DFT results

PET-OMat-S (machine-learned potential) run on As2 Fe2 K1 (#139) finished: atomic volume = 20.0 Å3/atom